Al₂O₃ (R-3, #148) | GW (G0W0@PBE) | calculated VBM–CBM gap: 8.6 eV [measured: Al2O3 (α, R-3c): band gap = 8.8 eV (direct)]
BiSbTe₃, freestanding sheet | HSE06 | calculated VBM–CBM gap: 1.2 eV